We ran r2SCAN+rVV10 on a (10-11)-oriented surface of kotulskite (PdTe) and found that its work function φ is 4.86 eV.